Simulation summary

formula; symmetry; functional; remark; enthalpy of mixing ΔH_mix from the C2/m end members Hf2TiSe6 and Sn2TiSe6 [meV per atom]
HfSnTiSe6; Cm; r2SCAN+D3(BJ); doubtful: the cell and its end members may not have kept one structure; 9.937